Simulation summary

Q: What does GGA-PBEsol give for tetragonal intermetallic TiNi$_3$Al$_2$ (No. 123)?
A: The heat of formation is -0.58 eV atom⁻¹.

Q: What does HISS give for monoclinic Cu$_2$Al$_2$SeS$_3$ (No. 5)?
A: The CBM effective mass is 0.32 m0.